Within HSE, the (1 1 0) surface plane of MgTiTa (P4/nmm) (4.6 Å film) is found to have a calculated bandgap of 0.00 eV.

Within r²SCAN, CoNiSnSb (Pmma) is found to have a calculated bandgap of 0.00 eV.

Within HSE, the (1 0 0) surface plane of LiBaBi (P4/nmm) (14.9 Å film) is found to have a calculated bandgap of 1.14 eV.

Within r²SCAN, the (1 1 0) surface plane of Sc5Cu4Al (P4/mmm) (9.1 Å film) is found to have a calculated bandgap of 0.00 eV.

KHS (Cmcm) was studied in GGA-PBEsol, where its calculated bandgap equals 3.06 eV.

Within HSE, an ultrathin sheet of CoCl3 (P-31m) (4 layers) is found to have a calculated bandgap of 3.38 eV.

Within r²SCAN+SOC, the (10-10) surface plane of Y3AuAl3Ge2 (P-62m) (6.0 Å film) is found to have a calculated bandgap of 0.00 eV.

Sn4GeTe5 (I4) was studied in HSE, where its calculated bandgap equals 0.70 eV.

Within GGA-PBEsol, the (110) surface of MgLa2O4 (Cmce) (5.0 Å film) is found to have a calculated bandgap of 3.01 eV.

Within HSE12s, the (0 0 1) surface plane of Fe5Co6Si (Immm) (11.8 Å film) is found to have a calculated bandgap of 0.00 eV.

Sb2Se3 (P21/m) was studied in HSE, where its calculated bandgap equals 0.57 eV. When Sb2Se3 (orthorhombic, Pnma) is measured, the band gap is 1.2 eV.

Within HSE, the (001) surface of ScNi8P2 (C2/m) (6.7 Å film) is found to have a calculated bandgap of 0.00 eV.

A (11-20)-oriented slab of BaAlSnH (about 11 Å thick (on the ordered crystal's own axes), with Cl for the outermost H) was studied in HSE, where its calculated bandgap equals 0.84 eV.

Ba4AsBr5 (Immm) was studied in HSE03, where its calculated bandgap equals 2.05 eV.

The (1 0 0) surface plane of Mo3Al8 (C2/m) (9.0 Å film) was studied in HSE, where its calculated bandgap equals 0.00 eV.

Within HSE, the (110) surface of IrRhZnAl (F-43m) (6.3 Å film) is found to have a calculated bandgap of 0.00 eV.

The (0 1 0) surface plane of RuBiSb (P21/c) (6.8 Å film) was studied in HSE, where its calculated bandgap equals 0.29 eV.

An ultrathin sheet of MgI2 (P3m1) (4 layers) was studied in GW (G0W0 from r²SCAN), where its calculated bandgap equals 5.75 eV.

The (1 0 1) surface plane of Mo4Rh5Zn (P4/mmm) (8.1 Å film) was studied in HISS, where its calculated bandgap equals 0.00 eV.

Within HSE03, LaIrZn (Pnma) is found to have a calculated bandgap of 0.00 eV.

Within HSE, CaY2O4 (Fd-3m) is found to have a calculated bandgap of 5.82 eV.

KTl2Br3 (Immm) was studied in HSE, where its calculated bandgap equals 3.73 eV.

A (101)-oriented slab of Hf3Ru2Pd (about 12 Å thick ({310} on the underlying cubic axes), with Co for the outermost Ru) was studied in HSE, where its calculated bandgap equals 0.00 eV.

Within HSE, RbMgIrCl6 (P312) is found to have a calculated bandgap of 3.84 eV.